Calculations on an As–H defect pair (As<sub>Ge</sub>–H<sub>i</sub>) in rutile germanium dioxide (charge 0, C1 symmetry, local vibrational mode: the highest of 2, mainly a stretch of O-H) with RPBE at r2SCAN's lattice yield a harmonic wavenumber of 3261 cm-1.

With r2SCAN+rVV10, we obtain for a gain peak (mostly the B-O stretch of O bonded to B and Hf) in the infrared difference spectrum (after less before, reacting groups only, field normal to the surface, 20 cm-1 line width) of the step B-O-H* + HfCl4 → B-O-HfCl3* + HCl (earlier: BCl3 binds at O-H and loses Cl as HCl, then H2O replaces the grafted group's Cl with OH, releasing HCl (twice)) on Q³ α-cristobalite SiO<sub>2</sub>(101) surface (4.9 SiOH nm⁻²) (1.6 nm² cell) (remark: such values missed their lab check in r2SCAN+rVV10; the product may have lower forms) a harmonic wavenumber of 1247 cm-1.

Calculations on the band of the antisymmetric N-H stretch of NH2 bonded to Hf (the higher in wavenumber of 2 such; one mode per cell) at the reacting site after the step N-HfCl2(NH2)* + NH3 → N-HfCl(NH2)2* + HCl (earlier: HfCl4 binds at N-H and loses Cl as HCl, then NH3 replaces the grafted group's Cl with NH2, releasing HCl) on β-Si3N4(0001) with 6.0 NH2 and 6.0 NH per nm² (1.5 nm² cell) with r2SCAN+rVV10 (remark: such values missed their lab check in r2SCAN+rVV10; the product may have lower forms) yield a harmonic wavenumber of 3583 cm-1, an anharmonic wavenumber (Morse estimate) of 3423 cm-1 and a harmonic wavenumber with D in place of H of 2639 cm-1.

Calculations on the band of the twist of SiH2 bonded to Cl and Ge (one mode per cell) at the reacting site after the step SiH3Cl(g) → SiH2Cl* + H* (at neighbouring atoms of two dimers in one row (bare Si and bare Ge)) on clean Si(001)-(2×1) surface (2.4 nm² cell) with r2SCAN+rVV10 (remark: the product may have lower forms) yield a harmonic wavenumber of 676 cm-1 and a harmonic wavenumber with D in place of H of 487 cm-1.

With RPBE at r2SCAN's lattice, we obtain for an Al–N defect pair (Al<sub>Ti</sub>–N<sub>O</sub>) in anatase titanium dioxide (charge +1, C1 but nearly Cs symmetry, local vibrational mode: the only one, mainly a stretch of O-N) (remark: its lab check passed, but had no case like this) a harmonic wavenumber of 1130 cm-1.

With PBEsol at r2SCAN's lattice, we obtain for an O–O defect pair (O<sub>i</sub>–O<sub>i</sub>) in zincblende Si<sub>0.5</sub>Ge<sub>0.5</sub> (an ordered alloy, charge 0, Cs symmetry, local vibrational mode: the highest of 7, mainly a stretch of Si-O) a harmonic wavenumber (64-site cell, one k-point) of 924 cm-1.

With rev-vdW-DF2, we obtain for the band of the rock of CH3 bonded to Ru (the higher in wavenumber of 2 such; one mode per cell) at the reacting site after the step InMe3 → InMe2* + Me* on Ru(0001) covered by a quarter monolayer of hcp-hollow O in a (2×2) structure (1.0 nm² cell) (remark: such values missed their lab check in r2SCAN+rVV10; the product may have lower forms) a harmonic wavenumber of 666 cm-1.

Calculations on the band of the antisymmetric deformation of CH3 bonded to Pt (6 modes per cell) at the reacting site after the step Pt(MeCp)Me3 → C9H15Pt* + H* (Pt(MeCp)Me3 dissociates at a C-H bond of the ring's methyl) on Ir(111)-(2×2)-O (fcc hollow, 1/4 ML) (1.0 nm² cell) with r2SCAN+rVV10 (remark: such values missed their lab check in r2SCAN+rVV10; the product may have lower forms) yield a harmonic wavenumber (intensity-weighted mean) of 1453 cm-1 and a harmonic wavenumber with D in place of H of 1056 cm-1.

Calculations on the band of the antisymmetric Hf-O stretch of O bonded to three Hf (mixed with the skeletal bend at Hf bonded to seven O; antisymmetric Hf-O stretch of O bonded to two Hf; one mode per cell) at the reacting site before the step (O)2HfCl2* + H2O → (O)2HfCl(OH)* + HCl (earlier: HfCl4 binds at O-H and loses Cl as HCl, then the grafted group loses Cl as HCl to another O-H) on hydroxylated (-111)-oriented monoclinic HfO<sub>2</sub> surface with 2.3 × 10¹⁴ terminal and 2.3 × 10¹⁴ bridging OH per cm² (1.3 nm² cell) with r2SCAN+rVV10 (remark: such values missed their lab check in r2SCAN+rVV10; less sure, as it couples to atoms that were held) yield a harmonic wavenumber of 622 cm-1 and a harmonic wavenumber with D in place of H of 622 cm-1.

With DFT-PBEsol, we obtain for an Al–C defect pair (Al<sub>Ge</sub>–C<sub>Ge</sub>) in diamond-cubic germanium [Fd-3m, no. 227] (at the measured lattice, charge -1, C3v symmetry, local vibrational mode: the 2nd highest of 4, 2-fold degenerate) a harmonic wavenumber (64-site cell, one k-point) of 522 cm-1.

Calculations on the band of the O-H stretch of OH bonded to two Al (the higher in wavenumber of 2 such; 2 modes per cell) at the reacting site before the step O-H* + RuCp2 → O-Ru(C5H5)* + CpH on hydroxylated α-Al<sub>2</sub>O<sub>3</sub>(0001) slab bearing 15.3 bridging OH per square nanometer of surface (1.4 nm² cell) with DFT-PBEsol (remark: such values missed their lab check in r2SCAN+rVV10) yield a harmonic wavenumber (intensity-weighted mean) of 3757 cm-1.

Calculations on a native P interstitial in ZB indium phosphide (charge 0, Cs symmetry, local vibrational mode: the highest of 3 found about its light atoms, mainly a stretch of P-P) with DFT-r2SCAN yield a harmonic wavenumber of 527 cm-1 and a harmonic wavenumber (64-site cell, one k-point) of 519 cm-1.

With RPBE at r2SCAN's lattice, we obtain for a Si–vacancy defect pair (Si<sub>As</sub>–V<sub>As</sub>) in zincblende gallium arsenide (charge +2, Cs symmetry, local vibrational mode: the highest of 3, mainly a stretch of Ga-Si) a harmonic wavenumber (64-site cell, one k-point) of 424 cm-1.

Calculations on the band of the Ga-N stretch of N bonded to two C and Ga (mixed with the antisymmetric Ga-N stretch of N bonded to three Ga and Si; one mode per cell) at the reacting site after the step SiMe3(NMe2) → SiMe3* + NMe2* on pristine GaN(10-10) (1.0 nm² cell) with rev-vdW-DF2 (remark: the product may have lower forms) yield a harmonic wavenumber of 531 cm-1.

Calculations on a N–Ta defect pair (N<sub>S</sub>–Ta<sub>W</sub>) in 2H-tungsten disulfide (2H polytype, at the measured lattice, charge -1, Cs symmetry, local vibrational mode: the 2nd highest of 4, mainly a stretch of Ta-N) with DFT-HSE06 yield a harmonic wavenumber of 613 cm-1.

With r2SCAN+rVV10, we obtain for a gain peak (mostly the O-H stretch of OH bonded to Al) in the infrared difference spectrum (after less before, reacting groups only, field normal to the surface, 20 cm-1 line width) of the step O-AlMe(OiPr)* + H2O → O-Al(OH)(OiPr)* + CH4 (earlier: AlMe2(OiPr) monomer binds at O-H and loses Me as CH4) on InGaZnO<sub>4</sub> (amorphous, surface OH: 6.9 nm⁻²) (1.2 nm² cell) (remark: such values missed their lab check in r2SCAN+rVV10; one small patch, and a learned potential made the glass; the product may have lower forms) a harmonic wavenumber of 3910 cm-1.

With r2SCAN+rVV10, we obtain for the band of the Si-P stretch of PH2 bonded to Si (mixed with the motion of the slab's own bonds; one mode per cell) at the reacting site after the step PH3(g) → PH2* + H* (at the two atoms of one dimer (bare Si and bare Si)) on clean Si<sub>0.25</sub>Ge<sub>0.75</sub>(001)(2×1) (2.5 nm² cell) (remark: the product may have lower forms) a harmonic wavenumber of 463 cm-1.

Calculations on a N–O defect pair (N<sub>S</sub>–O<sub>S</sub>) in 2H-molybdenum disulfide [P6<sub>3</sub>/mmc, no. 194] (2H polytype, at the measured lattice, charge -1, C3v symmetry, local vibrational mode: the 2nd highest of 3, 2-fold degenerate) with DFT-PBEsol yield a harmonic wavenumber of 538 cm-1.

With PBEsol at r2SCAN's lattice, we obtain for an O–O defect pair (O<sub>i</sub>–O<sub>i</sub>) in monoclinic gallium oxide (charge 0, at a 3-fold site of O, C1 but nearly Cs symmetry, local vibrational mode: the 2nd highest of 2, mainly a stretch of O-O) (remark: its lab check passed, but had no case like this) a harmonic wavenumber (80-site cell, one k-point) of 954 cm-1.

With RPBE at r2SCAN's lattice, we obtain for a Ti–H defect pair (Ti<sub>Hf</sub>–H<sub>i</sub>) in hafnon (hafnium silicate) (charge 0, C1 symmetry, local vibrational mode: the 2nd highest of 3, in a phonon gap) (remark: its lab check passed, but had no case like this) a harmonic wavenumber of 791 cm-1.

With DFT-r2SCAN, we obtain for a native Si interstitial in zincblende silicon carbide (3C polytype, charge 0, C2v symmetry, local vibrational mode: the 3rd highest of 4, mostly of atoms other than the defect's Si, in a phonon gap) (remark: its lab check passed, but had no case like this) a harmonic wavenumber of 683 cm-1.

Calculations on interstitial H next to interstitial O in hexagonal La2O3 [P-3m1] (charge +1, at a 6-fold site of O, C1 symmetry, local vibrational mode: the highest of 4, mainly a stretch of O-H) with RPBE at r2SCAN's lattice yield a harmonic wavenumber of 3412 cm-1.

Calculations on the band of the umbrella of CH3 bonded to N (2 modes per cell) at the reacting site after the step SiMe3* → SiMe2* + Me* (earlier: SiMe3(NMe2) dissociates at its bond to NMe2) on pristine Al(111) (1.1 nm² cell) with r2SCAN+rVV10 (remark: such values missed their lab check in r2SCAN+rVV10; the product may have lower forms) yield a harmonic wavenumber (intensity-weighted mean) of 1428 cm-1 and a harmonic wavenumber with D in place of H of 1072 cm-1.

With DFT-PBEsol, we obtain for the band of the O-H stretch of hydrogen-bonded OH bonded to two Zr (one mode per cell) at the reacting site before the step O-HfCl3* + H2O → O-HfCl2(OH)* + HCl (earlier: HfCl4 binds at O-H and loses Cl as HCl) on hydroxylated monoclinic ZrO2(-111), with 4.5 bridging OH per nm² (1.3 nm² cell) (remark: such values missed their lab check in r2SCAN+rVV10) a harmonic wavenumber of 3439 cm-1.